CoCu3Al in I4mm, (110) surface, 7.5 Å film
functional: r2SCAN meta-GGA
E_surf: 1.57 J/m²

LaZnAl in Imm2, (100) surface, 6.9 Å film
functional: HSEsol+SOC
theoretical band gap: 0.00 eV

KAsF6 in C2/m, (010) surface, 15.4 Å film
functional: r2SCAN meta-GGA
EA: 3.41 eV

Cs2Al2P2S in #12, (010) facet, 7.9 Å slab
functional: DFT (PBEsol)
EA: 2.32 eV

Ca2YZn3 intermetallic, (110) slab, with a thickness of about 8 Å
functional: MS-B86bl
average DOS within approximately ±0.2 eV of the Fermi level: 0.969 states/eV per atom

yttrium copper antimonide YCuSb2 in #129, (100) facet, 8.5 Å slab
functional: rev-vdW-DF2
vacuum work function: 4.32 eV

K2VCl3F in #71, Br incorporated on the Cl sublattice (Br_Cl) (next to 1 V), substituted fraction x = 1/15
functional: r2SCAN meta-GGA
remark: not the ground state
theoretical widest DOS gap near the Fermi level E_F: 1.276 eV
theoretical energy gap between occupied and unoccupied states: 1.276 eV

magnesium silicide Mg2Si in #129, (100) facet, 6.2 Å slab
functional: r2SCAN meta-GGA
vacuum work function: 3.98 eV

cesium lanthanum lead fluoride CsLaPbF6 in #150
functional: HSE06 hybrid DFT
theoretical band gap: 6.27 eV

HfPdNiAl intermetallic in #164, (11-20) facet, 10.4 Å slab
functional: DFT (PBEsol)
E_surf: 2.08 J/m²

silver technetium bromide Ag2TcBr6 in #148
functional: MS-B86bl
remark: doubtful: it includes the strain energy of another functional's geometry
enthalpy of formation: -0.18 eV per atom

Ba3SrNb2O9 in P-3m1, Pt substituting for Nb, 1 in 4
functional: DFT (PBEsol)
ΔE_sub: 8.46 eV